Calculated properties

Crystal & Space group & Theory & Result \\
\hline
potassium barium rhodium oxide (K$_2$BaRhO$_4$) & I-4m2, tetragonal & r²SCAN & magnetic moment per atom 0.00 μB per atom \\
Ca-Pt-Bi compound Ca$_3$Pt$_8$Bi & R3m, rhombohedral & r²SCAN & average Ca Bader charge 1.43 e; average Pt Bader charge -0.61 e; average Bi Bader charge 0.58 e \\
copper cadmium indium selenide (CuCd$_2$InSe$_4$) & Cm, monoclinic & r2SCAN+rVV10 & K$_0$ 56 GPa \\
SrMgF$_4$ (strontium magnesium fluoride) & Cmcm, orthorhombic & r²SCAN & single-crystal elastic constant C44 17.0 GPa; single-crystal elastic constant C55 60.9 GPa; single-crystal elastic constant C66 25.4 GPa \\